First-principles data

At the N12 level, tetragonal Fe8Co2Pd4CuNi (space group I4/mmm) (remark: doubtful: it includes the strain energy of another functional's geometry) shows a mixing energy relative to Fe4CoPd2Ni and Fe4CoPd2Cu in the P4/mmm structure of -0.080 meV/atom.